Computed values

According to optB86b-vdW, Ca2La3N4 (C2/m) has a theoretical band gap of 0.0 eV. According to Slack's formula on r2SCAN's elastic constants, KLuZnTe3 (Cmcm) has a lattice thermal conductivity at 300 K from the Slack model of 0.4 W/mK. At the AMSET without the carriers' screening of phonons (r2SCAN's bands fitted to HSE06's, with spin-orbit coupling) level, stannite-type CuZn2GaSe4 shows a relative contribution of polar optical phonons to hole scattering in the pure crystal at 600 K of 97 %, an AMSET p-type PF_best/PF_worst at 600 K and the optimal doping for the best axis of 1.0, an AMSET best-axis power factor S²σ at optimal hole doping at 600 K of 16.4 μW/(cm K²), an AMSET-predicted p-type electrical conductivity at a carrier density of 10¹⁹ cm⁻³ and T = 600 K of 25 S/cm and a μh (p = 10¹⁹ cm⁻³, 600 K, AMSET) of 15 cm²/(V s). According to r2SCAN, the (131) Ho3Tm2S6 surface (C2/m) has a surface energy per unit area of 0.7 J m-2. At the r2SCAN level, PtP3 (Im-3) shows a formation energy from the elements of -0.4 eV per atom. At the r2SCAN+rVV10 level, TbS2 (P4/nmm) shows a plasma energy (minimum over polarisation directions) of 0.20 eV, a median-to-maximum ratio of the plasma frequencies along the three principal axes of 1, a solar absorptivity of a planar surface of 46 %, a T_vis (daylight, 10 nm thick film) of 85 %, a −Re(ε)/Im(ε) at a wavelength of 633 nm of 0.19 and a reflectivity R(λ = 633 nm) of 59 %. According to r2SCAN, with independent particles, Hf4N3 (R3m) has a film extinction coefficient at 365 nm of 1.80 and a film refractive index at 365 nm of 2.01. According to r2SCAN, Lu3Ni6Al2 (Im-3m) has a calculated density of 9.28 g/cc, a formation energy with respect to competing phases of -35 meV/atom, a cohesive energy (E_coh) of 4.96 eV per atom and a DOS(EF) of 0.47 per eV per atom. According to HSE06, ordered Mg0.25Zn0.75O (Cm) has an electron complexity factor (HSE06) of 1, an effective mass m* of electrons along the axis of smallest mass from the HSE06 hybrid functional of 0.29 mₑ, a maximum eigenvalue of the electron effective mass tensor at the HSE06 level of 0.29 mₑ, an assured electron Fermi-surface complexity factor Nv*K* at the HSE06 level of 1, an assured electron density-of-states effective mass (HSE06) of 0.28 mₑ and a smallest HSE06 direct gap between the first and second conduction bands near the band edge (up to 5 eV) of 4.40 eV. According to r2SCAN+rVV10, RbSc5Te8 (C2/m) has a formation energy from the elements of -1.5 eV per atom. According to r2SCAN, Ti2Al4C5 (R-3m) has a formation energy from the elements of -0.4 eV per atom. At the r2SCAN level, KReO4 (I41/a) shows a calculated density of 4.73 g/cc, a formation energy with respect to competing phases of -211 meV/atom and a cohesive energy (E_coh) of 5.35 eV per atom. Measurements on it find a density of 4.68 g/cm³ (tetragonal). At the Boltzmann equation in r2SCAN level, LuMoO4 (C2/c) (remark: without scattering by spins) shows a highest-to-lowest directional ratio of lattice thermal conductivity κl at 300 K obtained by solving the BTE with r2SCAN force constants of 1.27, a lattice thermal conductivity along the least conductive direction at 300 K (BTE, r2SCAN) of 4.50 W/mK and an average lattice thermal conductivity at 300 K (r2SCAN) of 5.17 W/mK. According to HSE06+D3, Cu2SnTeSe2 (Cmc21) has a theoretical minimum direct energy gap of 0.72 eV, a calculated density of 6.13 g/cc and a formation energy with respect to competing phases of 23 meV/atom. According to r2SCAN+U, FeOBr (Pmmn) has a magnetic moment of 0.0 μB/atom. At the AMSET without the carriers' screening of phonons (r2SCAN's bands fitted to HSE06's, without spin-orbit coupling) level, Na3TeF (Pm-3m) (temperature: 900, bands: hse06, carriers: electrons, doping: 19) shows an AMSET-calculated electron mobility μe at 900 K of 12 cm²/(V s), an AMSET-calculated n-type mobility at 900 K along the axis with the second-highest mobility of 12 cm²/(V s), a Fröhlich scattering fraction for electrons in the impurity-free crystal at 900 K of 98 %, a polar optical phonon scattering rate of electrons in the pure crystal at 900 K of 487.4 per ps, a μn from AMSET at 900 K and 10¹⁹ electrons/cm³ of 11 cm²/(V s) and an electrical conductivity at an electron concentration of 10¹⁹ cm⁻³ and 900 K (AMSET) of 18 S/cm. At the r2SCAN+U, with HSE06's ε∞ level, ferropseudobrookite (FeTi2O5) shows a wavenumber of the highest vibrational mode at the Brillouin zone center with TO–LO splitting of 860 1/cm. According to r2SCAN+rVV10, La4Pt2Bi (Cmcm) has a magnetic moment of 0.0 μB/atom. At the HSE06+D3 level, IrTe6I3 (R-3c) shows a magnetic moment of 0.0 μB/atom. According to r2SCAN, Hf5Sn4 (P63/mcm) has a width of the hyperbolic energy window of 0.00 eV, a metric chroma (C*) of 5, a color coordinate L* of 76, a colour coordinate a* of 1, a b* (yellowness/blueness) of 4 and a plasma energy (minimum over polarisation directions) of 2.54 eV. According to rev-vdW-DF2, chalcopyrite-type CuPN2 has a formation energy from the elements of -0.2 eV per atom. At the r2SCAN level, the (31-1) surface of Ho2V2C3 (C2/m) shows a surface energy per unit area of 1.5 J m-2. At the r2SCAN+rVV10 level, the (110) B2 ZrZn surface shows a work function of 4.2 eV. According to r2SCAN, the (110) surface of A15 V3Ir (Pm-3n) has a surface energy per unit area of 3.4 J m-2.